With MACE-MPA-0 (machine-learned potential), we obtain for AuAlCr4S8 (F-43m) a compression modulus of 89 GPa.
With MACE-MPA-0 (machine-learned potential), we obtain for Cd3S2Se (P-3m1) a compression modulus of 66 GPa.
Calculations on Li2InPb (Fm-3m) with MACE-MPA-0 (machine-learned potential) yield a compression modulus of 29 GPa.
With revPBE, we obtain for osbornite (titanium nitride) a compression modulus of 269 GPa. In experiments on it, the bulk modulus is 318 GPa (rock-salt).
Calculations on CuSe3 (P4/mmm) with PBE+D3(BJ) yield a compression modulus of 51 GPa.
Calculations on B2 NiZr with r2SCAN yield a compression modulus of 148 GPa.
With PET-OMat-S (machine-learned potential), we obtain for ordered PbGe0.5Si0.5 (R3m) a compression modulus of 43 GPa.
Calculations on Ta3Al5 (Pmmm) with PET-OMAD-S (machine-learned potential) yield a compression modulus of 143 GPa.
Calculations on In4B3P7 (R3m) with PET-MAD-S 1.6 (machine-learned potential) yield a compression modulus of 85 GPa.
Calculations on trigonal selenium with PBEsol (remark: doubtful: it relaxed to a cell whose proportions differ from the given one's by over 8%) yield a compression modulus of 30 GPa. Experimentally, it has a bulk modulus of 9.1 GPa (hexagonal, 298 K).
With SevenNet-l3i5+D3(BJ) (machine-learned potential), we obtain for InAl3O6 (R3) a compression modulus of 209 GPa.
Calculations on ruthenium diselenide (RuSe2) (Pnnm) (using the FeSe2 cell parameters) with PET-MAD-S 1.6 (machine-learned potential) yield a compression modulus of 239 GPa.
With LDA, we obtain for InAl2P3 (P3m1) a compression modulus of 83 GPa.
Calculations on HfTiTaN3 (P-3m1) with PET-OMAD-S (machine-learned potential) yield a compression modulus of 277 GPa.
With PET-OMat-S (machine-learned potential), we obtain for Ti4ZnPbC2 (P-6m2) a compression modulus of 115 GPa.
With PET-MAD-S 1.6 (machine-learned potential), we obtain for ordered W0.4Mo0.6N (P-6m2) a compression modulus of 298 GPa.
With PBEsol, we obtain for body-centered cubic tungsten a compression modulus of 324 GPa. Experimentally, W (Im-3m) has a bulk modulus of 323.2 GPa (bcc).
Calculations on ordered MoSe1.5Te0.5 (P-3m1) with SevenNet-0+D3(BJ) (machine-learned potential) yield a compression modulus of 59 GPa.
Calculations on ordered Al0.5Ga0.5P (P4/mmm) with PBEsol yield a compression modulus of 103 GPa.
Calculations on ordered Cd0.5Mg0.5S0.5Se0.5 (P3m1) with PBE yield a compression modulus of 49 GPa.
Calculations on Pd (Fm-3m) with EAM (force field) yield a compression modulus of 195 GPa. Measurements on it find a bulk modulus of 190.9 GPa (fcc).
Calculations on In2CS (P3m1) with PBE+D3(BJ) yield a compression modulus of 71 GPa.
Calculations on InGa3Se2S2 (P3m1) with optB88-vdW yield a compression modulus of 31 GPa.
Calculations on ordered YSc2.5Al0.5N4 (P4/mmm) with PET-MAD-S 1.6 (machine-learned potential) yield a compression modulus of 181 GPa.